Computed values

MoS2 (molybdenum disulphide), nanosheet
functional: PBEsol
remark: without LO-TO splitting
highest optical phonon frequency at Γ: 473 cm-1

MgCu3PdV3 (P4mm, #99)
functional: PBEsol
lattice parameter along the a axis: 3.766 Å
unit cell dimension c: 7.473 Å
calculated density: 7.430 g/cm3
average nearest-neighbour interatomic distance: 2.571 Å
minimum first-shell distance around Mg: 2.572 Å
longest Mg–neighbour distance in the first coordination sphere: 2.794 Å